Calculated properties

compound	case	functional	surface energy σ [J/m²]
monoclinic Gd2O3	(20-1) slab	DFT-r2SCAN	0.9